Computed values

Formula; Space group; Case; Theory; Remark; Result
TaSe2H; R3m, No. 160; 2D form, 2 layers; LAK; -; E_vac − E_VBM 5.99 eV
La3CoAl3Sn2; P31m, No. 157; neutral missing Al atom, 27-atom cell; LDA; -; density of states within about 0.4 eV of the Fermi energy 0.587 states/eV per atom
BaPt2Al2(101); I4/mmm, No. 139; 8.0 Å film; GGA-PBEsol; -; WF 4.17 eV
LiSr2AgO4; P4/mmm, No. 123; neutral native O interstitial, 32-atom cell, from the pure elements; LDA; doubtful: it includes the strain energy of another functional's geometry; ΔE_f 0.15 eV
HfTi2Se(010); Cmcm, No. 63; 14.6 Å film; MACE-MPA-0 (machine-learned potential); -; surface energy σ 1.55 J/m²
MoCoGa; F-43m, No. 216; Co-site Ni, 1 in 8; PET-OMat-S (machine-learned potential); -; ΔE_sub 0.31 eV
MnAu2; Pnma, No. 62; -; GGA-PBEsol; -; "a 5.666 angstrom; cell length b 3.983 angstrom; lattice constant c 8.518 angstrom"
Y2OS2(001); P21/c, No. 14; 6.7 Å film; GGA-PBEsol; -; E_vac − E_VBM 5.96 eV